DFT results

HSE06 gives interstitial oxygen near the 4H-SiC(11-20)/SiO2 interface (located 0.4 Å inside the amorphous SiO2 layer from interface 2, coordinated by 1 C + 2 Si at charge 0 and by 2 Si at charge -2) (remark: one site in one model; its rebonding leaves an atom further out short of a bond; its depth differs with its charge; this method missed its lab check) an effective correlation energy U (charge -1) of 0.14 eV.